DFT results

Task: estimate the DFT-r2SCAN result for a free-standing 2 nm diameter [110] nanowire of WSi2 (I4/mmm) (106 atoms per repeat, as W36Si70).
Answer: mean bond-length relaxation (d_relaxed − d_ideal)/d_ideal from the ideal cut -0.5 % and maximum wire width measured from nucleus to nucleus 19.6 angstrom

Q: What does DFT-r2SCAN give for a free-standing 1.05 nm diameter [10-10] nanowire of Re (rhenium) (P63/mmc) (28 atoms per repeat) (remark: magnetic here, unlike the bulk, perhaps spuriously)?
A: The mean bond-length relaxation (d_relaxed − d_ideal)/d_ideal from the ideal cut is -2.2 % and the maximum wire width measured from nucleus to nucleus is 9.5 angstrom.

Task: estimate the DFT-r2SCAN result for a free-standing 0.81 nm diameter [110] nanowire of AlMo3 (Pm-3n) (24 atoms per repeat, as Al6Mo18) (remark: magnetic here, unlike the bulk, perhaps spuriously).
Answer: mean bond-length relaxation (d_relaxed − d_ideal)/d_ideal from the ideal cut -2.6 % and maximum wire width measured from nucleus to nucleus 7.2 angstrom

Q: What does DFT-r2SCAN give for a free-standing 0.45 nm diameter [100] nanowire of Ta2Si (ditantalum silicide) (I4/mcm) (6 atoms per repeat, as Ta4Si2)?
A: The mean bond-length relaxation (d_relaxed − d_ideal)/d_ideal from the ideal cut is -4.6 % and the maximum wire width measured from nucleus to nucleus is 3.4 angstrom.

Q: What does DFT-PBEsol give for a free-standing 0.56 nm diameter [111] nanowire of Ni (nickel) (Fm-3m) (14 atoms per repeat)?
A: The mean bond-length relaxation (d_relaxed − d_ideal)/d_ideal from the ideal cut is -2.9 % and the maximum wire width measured from nucleus to nucleus is 4.8 angstrom.

Q: What does DFT-r2SCAN give for a free-standing 0.83 nm diameter [100] nanowire of AuAl2 (gold dialuminide) (Fm-3m) (18 atoms per repeat, as Al12Au6)?
A: The mean bond-length relaxation (d_relaxed − d_ideal)/d_ideal from the ideal cut is -0.9 % and the maximum wire width measured from nucleus to nucleus is 7.1 angstrom.